DFT results

Task: estimate the r2SCAN result for ecandrewsite (ZnTiO₃).
Answer: lowest zone-centre optic mode frequency (negative when imaginary) 138.0 cm^-1, direction-averaged optical dielectric constant 5.316, static refractive index n(0) averaged over directions 2.306 and signed birefringence (n_ε − n_ω) -0.226

Q: What does MACE-MPA-0 (machine-learned potential) give for Ba₃CdSn₄O₁₂ [Pmm2]?
A: The lowest zone-centre optic mode frequency (negative when imaginary) is -100.7 cm^-1.

Task: estimate the LDA result for Te-I.
Answer: lowest zone-centre optic mode frequency (negative when imaginary) 81.51 cm^-1

Experiment gives unstrained ZnSe (phase not stated) an electronic permittivity of 5.9 (optical dielectric constant).
Task: estimate the PBE+D3(BJ) result for ZnSe [P4/nmm] (-1.5% biaxial strain in the (001) plane).
Answer: lowest zone-centre optic mode frequency (negative when imaginary) 86.08 cm^-1 and direction-averaged optical dielectric constant 7.568

Q: What does AM05 give for CsCl [Pm3̄m] (-4.5% biaxial strain in the (110) plane)?
A: The lowest zone-centre optic mode frequency (negative when imaginary) is 74.73 cm^-1.

Task: estimate the PET-OMAD-S (machine-learned potential) result for tetragonal perovskite BaTiO₃ (+0.8% biaxial strain in the (100) plane).
Answer: lowest zone-centre optic mode frequency (negative when imaginary) -160.8 cm^-1

Task: estimate the PBE+D3(BJ) result for ordered In₀.₂₅Ga₀.₇₅Te₀.₂₅Se₀.₇₅ [P3m1] (+1% uniaxial strain along [11-20]).
Answer: lowest zone-centre optic mode frequency (negative when imaginary) 17.71 cm^-1

Q: What does WC give for GeZnO₂ [Pmc2₁]?
A: The lowest zone-centre optic mode frequency (negative when imaginary) is 55.40 cm^-1.

Task: estimate the PBE+D3(BJ) result for WSTe [R3m].
Answer: lowest zone-centre optic mode frequency (negative when imaginary) 152.8 cm^-1, direction-averaged optical dielectric constant 14.97 and static refractive index n(0) averaged over directions 3.870

Task: estimate the PBEsol result for Sc₃InGa₂N₆ [P3m1] (-3.6% biaxial strain in the (0001) plane, other dimensions held).
Answer: lowest zone-centre optic mode frequency (negative when imaginary) 85.75 cm^-1, direction-averaged optical dielectric constant 9.375 and static refractive index n(0) averaged over directions 3.062

Experiment gives HfO2 (phase not stated) an electronic permittivity of 4 (refractive index squared).
Q: What does PBE give for fluorite HfO₂?
A: The lowest zone-centre optic mode frequency (negative when imaginary) is 224.9 cm^-1 and the direction-averaged optical dielectric constant is 5.249.

Q: What does PBEsol give for CrAl₃ [Pm3̄m] (on the lattice of CrIr3)?
A: The lowest zone-centre optic mode frequency (negative when imaginary) is 258.9 cm^-1.

Q: What does LDA give for Na₃InF₆ [Fm3̄m] (at 10 GPa)?
A: The lowest zone-centre optic mode frequency (negative when imaginary) is -188.2 cm^-1.

Task: estimate the PET-MAD-S 1.6 (machine-learned potential) result for VMoSi2 [Pmmm].
Answer: lowest zone-centre optic mode frequency (negative when imaginary) -111.8 cm^-1

Task: estimate the PBEsol result for PbNi₃S₄ [Pmmm].
Answer: lowest zone-centre optic mode frequency (negative when imaginary) -76.09 cm^-1

Task: estimate the PBEsol result for MnFe₃ [Pm3̄m] (+1.5% biaxial strain in the (001) plane, other dimensions held) (remark: doubtful).
Answer: lowest zone-centre optic mode frequency (negative when imaginary) 122.0 cm^-1